formula & space group & case & theory & range of the isomer shifts of ⁵⁷Fe's sites [mm/s] & quadrupole splitting of ⁵⁷Fe [mm/s] \\
\hline
cubic Fe$_{2}$VSi & Fm$\bar{3}$m & element: Fe & DFT (r2SCAN) & 0.00 & 0.01 \\